Simulation summary

Task: estimate the optB88-vdW result for Sc3Pd2Al2Ga2 (Pm) (remark: doubtful: it includes the strain energy of another functional's geometry).
Answer: energy relative to the composition-weighted average of Sc3Pd2Ga4 and Sc3Pd2Al4 in their P-6 forms -18.39 meV per atom

Task: estimate the PBEsol result for Sc3Pd2AlGa3 (P-6) (remark: doubtful: the cell and its end members may not have kept one structure).
Answer: energy relative to the composition-weighted average of Sc3Pd2Ga4 and Sc3Pd2Al4 in their P-6 forms 31.65 meV per atom